Calculated properties

MACE-MPA-0 (machine-learned potential) run on Cu4PtZn2 [I4/mmm, tetragonal] finished: lowest optical-branch frequency at the BZ center (negative for an imaginary mode) = 50.83 1/cm
PBEsol run on ordered NbHfGe0.5Si0.5 [P4mm, tetragonal], using the Nb2Ti2GeSi cell parameters finished: lowest optical-branch frequency at the BZ center (negative for an imaginary mode) = 117.3 1/cm
HSE06 run on N6PSbZn4 [Cm, monoclinic] finished: lowest optical-branch frequency at the BZ center (negative for an imaginary mode) = 120.2 1/cm
rVV10 run on ZrVSe2Te2 [P3m1] finished: lowest optical-branch frequency at the BZ center (negative for an imaginary mode) = 25.61 1/cm
MACE-MPA-0 (machine-learned potential) run on Ge2Ru2Y [I4/mmm, tetragonal], using the CaRu2Ge2 cell parameters finished: lowest optical-branch frequency at the BZ center (negative for an imaginary mode) = 71.01 1/cm
r2SCAN run on BaPtTe [P63/mmc] finished: lowest optical-branch frequency at the BZ center (negative for an imaginary mode) = 44.73 1/cm
HISS run on CrB-type SrSi [Cmcm] finished: lowest optical-branch frequency at the BZ center (negative for an imaginary mode) = 114.2 1/cm
PBEsol run on Lu2PtRu3 [R-3m, rhombohedral] finished: lowest optical-branch frequency at the BZ center (negative for an imaginary mode) = 82.91 1/cm
HSE06 run on Al3NiRu2 [P-3m1, trigonal], under biaxial strain of +1.5% in the (0001) plane finished: lowest optical-branch frequency at the BZ center (negative for an imaginary mode) = 193.1 1/cm
r2SCAN run on ordered Mg0.75Hg0.25S [P-43m, cubic], under biaxial strain of +2% in the (110) plane finished: lowest optical-branch frequency at the BZ center (negative for an imaginary mode) = 56.98 1/cm, average ε∞ = 4.636, directionally averaged long-wavelength refractive index = 2.153
MACE-MPA-0 (machine-learned potential) run on AlB2-type CrB2 [P6/mmm], +2.25% shear strain between [1-100] and [11-20] finished: lowest optical-branch frequency at the BZ center (negative for an imaginary mode) = 373.7 1/cm
r2SCAN run on InAl4SbAs4 [R3m], +1% biaxial strain in the (11-20) plane finished: lowest optical-branch frequency at the BZ center (negative for an imaginary mode) = 40.07 1/cm
PBEsol run on Ba2La4O7S [R3m, rhombohedral], under biaxial strain of +1.5% in the (0001) plane finished: lowest optical-branch frequency at the BZ center (negative for an imaginary mode) = 51.23 1/cm
r2SCAN run on Cu5Mo [Cmmm, orthorhombic] finished: lowest optical-branch frequency at the BZ center (negative for an imaginary mode) = -42.62 1/cm
PBEsol run on Ti2SnN [P63/mmc] finished: lowest optical-branch frequency at the BZ center (negative for an imaginary mode) = 70.40 1/cm, phonon-limited basal-plane resistivity at 300 K = 17.77 μΩ cm, e-ph resistivity at 300 K (I ∥ c) = 53.36 μΩ cm, λ = 0.468, electron mean free path (EMFP) at 300 K = 5.021 nm
PET-OMat-S (machine-learned potential) run on K2Li2ZrSe4 [C2/m] finished: lowest optical-branch frequency at the BZ center (negative for an imaginary mode) = 39.48 1/cm
PET-MAD-S 1.6 (machine-learned potential) run on AlB4N5 [I-4m2] finished: lowest optical-branch frequency at the BZ center (negative for an imaginary mode) = 262.8 1/cm, isotropic average of the lattice thermal conductivity tensor at 300 K = 272.7 W m⁻¹ K⁻¹, lattice thermal conductivity perpendicular to the c axis at 300 K = 337.2 W m⁻¹ K⁻¹, mean phonon thermal conductivity κph at 300 K, excluding phonon-isotope scattering = 322.5 W m⁻¹ K⁻¹
PET-MAD-S 1.6 (machine-learned potential) run on Au2BaGaGe [I-4m2, tetragonal] finished: lowest optical-branch frequency at the BZ center (negative for an imaginary mode) = 58.33 1/cm
MACE-MPA-0 (machine-learned potential) run on L10 FePt [P4/mmm] finished: lowest optical-branch frequency at the BZ center (negative for an imaginary mode) = 146.0 1/cm
HSE06 run on RhSbV [F-43m, cubic] (remark: doubtful: the cells may be in different spin or electronic states, so their differences needn't come from the stated change) finished: lowest optical-branch frequency at the BZ center (negative for an imaginary mode) = 181.4 1/cm
PET-MAD-S 1.6 (machine-learned potential) run on NbAs [I41md], +2.4% biaxial strain in the (100) plane, other dimensions held finished: lowest optical-branch frequency at the BZ center (negative for an imaginary mode) = 133.6 1/cm
r2SCAN run on Heusler Co2MnSi, +1% biaxial strain parallel to (001), zero out-of-plane strain finished: lowest optical-branch frequency at the BZ center (negative for an imaginary mode) = 262.1 1/cm
PBEsol run on Ba3O8Sb2 [R-3m, rhombohedral] finished: lowest optical-branch frequency at the BZ center (negative for an imaginary mode) = -62.05 1/cm
rVV10 run on IrSe4Sn [C2/m, monoclinic], under biaxial strain of +0.8% in the (100) plane finished: lowest optical-branch frequency at the BZ center (negative for an imaginary mode) = 58.42 1/cm
PBEsol run on LiCo2Si [Fm-3m] finished: lowest optical-branch frequency at the BZ center (negative for an imaginary mode) = 259.4 1/cm
HSE06 run on TaCo2B2 [I4/mmm], -2.25% biaxial strain in the (110) plane, other dimensions held finished: lowest optical-branch frequency at the BZ center (negative for an imaginary mode) = 166.6 1/cm
PET-OMat-S (machine-learned potential) run on InAg4Sn [C2/m], on the lattice of AuAg4Sn finished: lowest optical-branch frequency at the BZ center (negative for an imaginary mode) = 54.19 1/cm
PBEsol run on NbW [Fd-3m, cubic], -1% strain applied along the [001] axis finished: lowest optical-branch frequency at the BZ center (negative for an imaginary mode) = 172.3 1/cm
PBEsol run on InTiZnZr [P4mm, tetragonal] finished: lowest optical-branch frequency at the BZ center (negative for an imaginary mode) = 100.4 1/cm, phonon-limited basal-plane resistivity at 300 K = 25.15 μΩ cm, e-ph resistivity at 300 K (I ∥ c) = 99.00 μΩ cm, λ = 0.331, electron mean free path (EMFP) at 300 K = 4.641 nm
WC run on RbS2Y [P6_3/mmc, hexagonal] finished: lowest optical-branch frequency at the BZ center (negative for an imaginary mode) = 47.47 1/cm
r2SCAN run on cobalt phosphoselenide (CoPSe) [P2_13, cubic], using the RhPSe cell parameters finished: lowest optical-branch frequency at the BZ center (negative for an imaginary mode) = 145.3 1/cm
SOGGA run on AgLi2Zn [P4/mmm, tetragonal], 6 GPa finished: lowest optical-branch frequency at the BZ center (negative for an imaginary mode) = 123.9 1/cm